First-principles data

| compound | symmetry | functional | remark | energy of mixing from MgZnIn and MgCdIn in the F-43m structure [meV/atom] |
|---|---|---|---|---|
| In₄Cd₃ZnMg₄ | No. 215 | optB88-vdW | doubtful: it includes the strain energy of another functional's geometry | -1.267 |
| In₄CdZn₃Mg₄ | No. 215 | optB88-vdW | doubtful: it includes the strain energy of another functional's geometry | 1.689 |